Computed values

We ran PBE0-D3(BJ)//ωB97X-D3(BJ) on the gas-phase dissociative electron attachment e⁻ + C2F5I → CF2ICF2⁻ (as loosely held pieces) + F (parent molecule: pentafluoroiodoethane) (remark: not checked against measurements) and found that its E_th (thermochemical, 0 K) is 2.08 eV.
When gaseous CHI3 (name: triiodomethane) is calculated with CCSD(T)//ωB97X-D3(BJ) (remark: not checked against measurements), the adiabatic ionisation energy to the rearranged cation is 9.07 eV, the vertical electron affinity EA_v is 0.92 eV, the adiabatic EA is 1.52 eV and the vertical electron detachment energy of the anion is 2.31 eV.
When a full inhibitor layer of 3-hexyne (bound by hexyne + H* → C6H11*) on native oxide of Co metal (wurtzite CoO(0001) model, 5.7 bridging OH groups per nm²) (1.40 nm² supercell, coverage of 2.8 molecules/nm²) is calculated with r2SCAN+rVV10 (remark: this method missed its lab check on layers' densities and losses; this layer may not form), the average ΔE of reaction per molecule is -1.96 eV and the energy change on re-adsorption of the most loosely bound inhibitor molecule is -1.97 eV.
When the removal of one surface atom as SiF4(g) on initially bare β-Si3N4(10-10) surface after substitution of 3 F for each of 2.3 N atoms per nm² (1.32 nm² slab cell) is calculated with r2SCAN+rVV10 (remark: not checked against measurements; a rebuilt layer, which a real surface needn't reach; an upper bound), the minimum removal energy over the sites sampled, any ligands coming from the surface is 9.67 eV.
When H on As's site in zinc-blende InAs [F-43m] is calculated with DD-RSH-CAM (remark: this charge state isn't settled), the distance between H and its nearest neighbor In in the +2 charge state is 2.06 Å, the Δr(H) from the lattice site, q = +2 is 0.96 Å, the distance between H and its nearest neighbor In in the 0 charge state is 1.79 Å and the Δr(H) from the lattice site, q = 0 is 1.05 Å.
We ran rev-vdW-DF2 on a single nickel atom on the ruthenium (0001) surface covered by a full monolayer of hydrogen at fcc hollow sites (remark: the same calculation in r2SCAN+rVV10 missed its lab check on barriers) and found that its E_a for hopping along the fast-diffusion direction is 0.382 eV.
When the 28 Ga atoms in amorphous In-Ga-Zn oxide (In:Ga:Zn = 2:2:1) (defect-free, quenched sample 7) is calculated with LAK on r2SCAN geometries (remark: such values missed their lab check; a learned potential made the glass), the mean absolute ⁷¹Ga quadrupolar coupling constant C_Q over all sites is 16.2 MHz, the mean absolute ⁷¹Ga C_Q of the 18 GaO4 sites is 17.3 MHz and the mean absolute ⁷¹Ga C_Q of the 9 GaO5 sites is 15.2 MHz.
When the reaction 53/16 Mo3Si(s) + SiH3N(CH3)2(g) → 19/16 Mo5Si3(s) + 1/4 Si3N4(s) + 2 Mo2C(s) + 9/2 H2(g) is calculated with rev-vdW-DF2 (remark: not checked against measurements), the ΔE_rxn (electronic) is -1.66 eV, the reaction free energy at 200 °C with each gas at 1 bar is -4.09 eV, the reaction free energy at 300 °C with each gas at 1 bar is -4.44 eV and the reaction free energy at 400 °C with each gas at 1 bar is -4.81 eV.
We ran HSE06-D3//r2SCAN+rVV10 on Cl adsorbed on Si(100)-(2×1):Br, one Br per dimer atom (adsorbate loading of 0.85 per nm²) (remark: not checked against measurements) and found that its adsorption energy, negative when adsorption is favourable is -1.37 eV and its adsorption energy E_ads, with ½ E(Cl2) as the adsorbate reference is -0.06 eV.
When an ordered monolayer of the phosphonic acid C4H11O3P (R-PO(OH)2 → RPO3H* + H*, R = butyl, H* on a surface anion) on bare wurtzite ZnO(10-10) (molecules packed at 2.98 per nm², 1 to a cell) is calculated with rev-vdW-DF2 (remark: this kind of calculation missed its lab check), the z_max(molecules) − z_max(uncoated surface), excluding H atoms is 6.0 Å.
We ran r2SCAN+rVV10 on wurtzite GaN with Zn on 16.7% of the cation sites and Si on 16.7% of the cation sites ((0001) film at -2% biaxial strain, one quasi-random Ga32Zn8Si8N48 cell) and found that its cell volume per cation is 21.35 Å^3, its lattice parameter ratio c/a is 1.679, its mean wurtzite internal parameter u is 0.3711 and its σ_∥ (mean in-plane stress, tensile positive) is -9.5 GPa.
We ran rev-vdW-DF2 on the reaction chain-C6* → 2 CCC* on Si-terminated C54-TiSi2(111) (chain-C6: a chain of bare carbon atoms) (remark: not checked against measurements; the surface itself rearranges) and found that its energy of reaction with all species adsorbed separately is 0.02 eV.
We ran DFT-LDA on a bilayer of α-In2Se3-type Ga2S3 (fourfold side down) midway between AbBcA BcCaB and AbBcA CaAbC stacking (atomic planes listed from the bottom, A/B/C for anions and a/b/c for cations) (remark: not checked against measurements) and found that its energy relative to AbBcA BcCaB stacking is 16.64 meV per unit cell, its vertical separation between the closest atomic planes of neighboring layers is 3.130 Å and its electrostatic potential offset between vacuum plateaus (top minus bottom) is -2949.6 mV.
We ran ωB97M-V on a saddle from the learned potential OrbMol-v2 on the gas-phase oxidative addition Ru(Me-amd)2(CO) + H2 → RuH2(Me-amd)2(CO) (Me-amd: N,N'-dimethylacetamidinate) (remark: not checked against measurements; DFT didn't confirm this saddle) and found that its zero-point-exclusive TS energy relative to the reactants at infinite separation (S = 0 path, elementary step 2 of 2) is 64.6 kJ mol⁻¹.
We ran harmonic transition-state theory on RPBE//rev-vdW-DF2 on the reaction MoF6* → MoF5* + F* on Mo(110) precovered with 10.7 NH per nm² (1.12 nm² cell) (remark: any barrier to entering the layer is left out; DFT didn't follow the whole path; may be too fast, as any rise to the separated fragments isn't counted) and found that its decadic logarithm of the reactive sticking coefficient at 300 °C in the absence of blocking by the layer is -6.9.
We ran r2SCAN meta-GGA on an O atom (bonded to 1 In, 1 Ga and 1 Zn; 2.19 Å from the defect) at an O vacancy holding one H (charge -1; as H on metal; the missing O was bonded to 1 Ga and 3 Zn; nearest metals Ga at 1.7 Å, Zn at 1.8 Å, Zn at 2.1 Å, Ga at 3.7 Å and In at 3.7 Å) in InGaZnO4 in a low-density amorphous state at 4.75 g/cm³ (remark: not checked against measurements; a learned potential made the glass; it may ionize in a larger cell; metals trap two of the electrons, and in HSE06 such forms are almost never as stable as charge +1; without the cell's charged background, about 0.2 eV higher per unit of positive charge; with the core hole its sign may differ) and found that its O 1s binding energy shift in the initial-state approximation, relative to the O mean in the pristine film is -0.19 eV and its initial-state O 1s core-level binding energy shift relative to the same atom in the defect-free structure is 0.28 eV.